First-principles data

When Ir<sub>3</sub>Co<sub>7</sub> (P3m1) (under biaxial strain of +1% in the (0001) plane) is calculated with GGA-PBEsol, the N(E) within ~0.2 eV of E<sub>F</sub> is 1.084 states/eV per atom, the spin polarization around the Fermi energy is -20.26 %, the largest atomic spin magnetic moment is 1.650 μB, the energy difference ΔE with respect to the unstrained lattice is 4.241 meV atom⁻¹ and the direction-averaged in-plane stress σ<sub>ip</sub> (positive for tension) is 5.683 GPa.
We ran rSCAN on BaFe<sub>2</sub>P<sub>2</sub> (I4/mmm) (at 2.5 GPa) and found that its N(E) within ~0.2 eV of E<sub>F</sub> is 0.490 states/eV per atom.
When AgBSi (P6<sub>3</sub>/mmc) (at 10 GPa) is calculated with r²SCAN, the N(E) within ~0.2 eV of E<sub>F</sub> is 0.137 states/eV per atom.
We ran LDA on NaPd3 (I4/mmm) (+3% biaxial strain in the (001) plane, other dimensions held) and found that its N(E) within ~0.2 eV of E<sub>F</sub> is 1.262 states/eV per atom and its mean magnitude of the group velocity on the Fermi surface is 1.902 10⁵ m/s.
We ran revPBE on Fe<sub>6</sub>PtGe (P4/mmm) and found that its N(E) within ~0.2 eV of E<sub>F</sub> is 0.772 states/eV per atom, its spin polarization around the Fermi energy is -32.60 % and its largest atomic spin magnetic moment is 2.624 μB.
We ran GGA-PBEsol on YHf<sub>2</sub>Zr (Pmm2) (+3.6% uniaxial strain parallel to [001]) and found that its N(E) within ~0.2 eV of E<sub>F</sub> is 0.882 states/eV per atom, its mean magnitude of the group velocity on the Fermi surface is 2.781 10⁵ m/s, its energy difference ΔE with respect to the unstrained lattice is 10.92 meV atom⁻¹ and its uniaxial stress (+ tensile, − compressive) is 3.933 GPa.
When TaNb<sub>2</sub> (Fmmm) (under biaxial strain of -2.4% in the (001) plane, other dimensions fixed) is calculated with GGA-PBE, the N(E) within ~0.2 eV of E<sub>F</sub> is 1.401 states/eV per atom, the mean magnitude of the group velocity on the Fermi surface is 4.787 10⁵ m/s, the energy difference ΔE with respect to the unstrained lattice is 27.44 meV atom⁻¹ and the direction-averaged in-plane stress σ<sub>ip</sub> (positive for tension) is -10.41 GPa.
We ran GGA-PBEsol on Zr3VB4 (Pm) (on the lattice of Ti3VB4) and found that its N(E) within ~0.2 eV of E<sub>F</sub> is 0.582 states/eV per atom.
When rock salt hafnium(III) nitride is calculated with LDA, the N(E) within ~0.2 eV of E<sub>F</sub> is 0.312 states/eV per atom and the mean magnitude of the group velocity on the Fermi surface is 10.74 10⁵ m/s.
We ran MS2 on HfTaNi<sub>6</sub> (P-6m2) and found that its N(E) within ~0.2 eV of E<sub>F</sub> is 0.468 states/eV per atom.
We ran LDA on Pt3Ge (C2/m) (at 6 GPa) (remark: doubtful) and found that its N(E) within ~0.2 eV of E<sub>F</sub> is 0.226 states/eV per atom.
When NiCuAl (F-43m) is calculated with GGA-PBE, the N(E) within ~0.2 eV of E<sub>F</sub> is 0.568 states/eV per atom and the mean magnitude of the group velocity on the Fermi surface is 6.861 10⁵ m/s.
When NbWO<sub>4</sub> (Cmmm) (ε = +2.25% along [001], all other strain components zero) is calculated with GGA-PBE, the N(E) within ~0.2 eV of E<sub>F</sub> is 0.524 states/eV per atom, the energy difference ΔE with respect to the unstrained lattice is 6.532 meV atom⁻¹ and the uniaxial stress (+ tensile, − compressive) is 8.279 GPa.
When K2LiFeH6 (P4/mmm) is calculated with GGA-PBEsol, the N(E) within ~0.2 eV of E<sub>F</sub> is 0.539 states/eV per atom, the spin polarization around the Fermi energy is -81.17 % and the largest atomic spin magnetic moment is 2.366 μB.
We ran GGA-PBEsol on a sheet of V2S3Se (on the lattice of Mo2S3Se) and found that its N(E) within ~0.2 eV of E<sub>F</sub> is 0.525 states/eV per atom, its spin polarization around the Fermi energy is -12.35 % and its largest atomic spin magnetic moment is 0.720 μB.
When Hf2Ta3C5 (R-3m) (-2% biaxial strain in the (0001) plane) is calculated with LDA, the N(E) within ~0.2 eV of E<sub>F</sub> is 0.256 states/eV per atom.